Calculated properties

PBEsol run on HfWO5 in Pm, -3% biaxial strain in the (100) plane finished: cell volume per atom = 13.0 Å^3/atom
PBEsol run on Sr2AlTaO6 in P4/mmm, -2% biaxial strain in the (001) plane finished: total energy per atom referenced to zero strain = 13.46 meV/atom, avg. in-plane stress (+ = tension) = -9.040 GPa
SCAN run on ordered Cs0.5K0.5Cl in Cmcm, on the lattice of CsAgCl2 finished: hole conductivity effective mass (directional harmonic mean) = 1.915 mₑ
PBE+SOC run on TlAlBi2 in P4/mmm finished: average DOS within approximately ±0.2 eV of the Fermi level = 0.546 states/eV per atom
PBE+D3(BJ) run on rock-salt LiCl, -2% biaxial strain in the (001) plane finished: min. optical phonon freq. at Γ (imag. as negative) = 182.3 cm^-1
PBE+D3(BJ) run on LiMg2Zn in Fm-3m finished: average DOS within approximately ±0.2 eV of the Fermi level = 0.248 states/eV per atom, average electron speed at the Fermi level = 10.98 10⁵ m/s
AM05 run on ZrWN2 in P4/mmm finished: average DOS within approximately ±0.2 eV of the Fermi level = 0.507 states/eV per atom, average electron speed at the Fermi level = 6.205 10⁵ m/s
PBEsol run on Ga2PAs in P-4m2, +0.5% biaxial strain in the (100) plane finished: min. optical phonon freq. at Γ (imag. as negative) = 68.65 cm^-1